Simulation summary

With ωB97X-D3(BJ), we obtain for the gas-phase abstraction NbH3Cp2 + CH3 → NbH2Cp2 + CH4 a reacting Nb-H bond length in reactant 1 of 1.74 Å, a Nb-H Mayer BO (reacting bond, reactant 1) of 0.85 and a Hirshfeld charge of Nb in the first reactant of 0.41 e.